{"compound": "hydrogen interstitial (H_i) in the vicinity of the SiO2–4H-SiC(11-20) interface", "system": "1.8 Å into the amorphous SiO2 from interface 1, bonded to 1 O at charge +1, bonded to 1 O at charge -1", "method": "HSE", "remark": "one site in one model; a metastable level; the H stays a proton, with its electrons on the stack's own atoms; this method missed its lab check", "ε(0/-1) − E_VBM, 4H-SiC [eV]": 1.47, "0/-1 transition level below the CBM of 4H-SiC [eV]": 1.66, "0/-1 CTL referenced to the VBM of amorphous SiO2 [eV]": 3.84, "(0/-1) charge transition level below the CBM of amorphous SiO2 [eV]": 3.63}